Task: estimate the DFT (r2SCAN) result for Y2GaRhW2O12 (P21).
Answer: volume per atom 11.6 A^3/atom

Q: What does DFT (r2SCAN) give for ScVFe2 (Fm-3m)?
A: The net magnetic moment μ is 0.40 μ_B/atom.

Task: estimate the DFT-PBEsol result for the (010) facet of YTi3TaN5 (Pmmn).
Answer: surface energy σ 1.67 J/m^2

Q: What does r²SCAN+rVV10 give for HfS2 (Pnma)?
A: The calculated density is 6.01 g/cc, the ΔE vs. competing phases is 13 meV atom⁻¹ and the energy of cohesion is 6.07 eV atom⁻¹.
In experiments on HfS2 (P-3m1), the density is 6.03 g/cm³.